LaNi₃Si₂ (#194) was studied in anisotropic Eliashberg theory in r2SCAN, where its superconducting temperature by anisotropic Eliashberg theory in r2SCAN equals 1.5 K.
Within r²SCAN, Cu2HgSiSe2S2 (C2) (temperature: 600, carriers: electrons, doping: 19) is found to have a polar phonon's effective energy of 16 meV and a longitudinal modulus, as AMSET was given it of 110 GPa.